DFT results

Calculations on the Ti-P pair (Ti on Ru's site and P on Ru's site) in Ru in P63/mmc (96-site supercell, 2.78 Å apart, on lattice sites 2.65 Å apart, sharing 2 host neighbours) with PBEsol on rescaled r²SCAN geometries (remark: the same calculation in r2SCAN missed its lab check on indium's pairs in Cu and Ag; the interaction reaches far, so further shells and periodic images may matter) yield a binding energy of the complex (positive if association is favoured) of 0.203 eV.
With RPBE on rescaled r²SCAN geometries, we obtain for the Rh-N pair (Rh on Cu's site and interstitial N) in Cu in Fm-3m (108-site supercell, 1.93 Å apart, sharing 4 host neighbours, N beside 5 Cu) (remark: not checked against measurements) a binding energy of the complex (positive if association is favoured) of 0.158 eV.
With RPBE on rescaled r²SCAN geometries, we obtain for a pair of hydrogen and oxygen interstitials in cubic Mo in Im$\bar{3}$m (supercell size: 108 sites) (remark: not checked against measurements) a binding energy of the lowest-energy configuration found (positive = attractive) of 0.229 eV.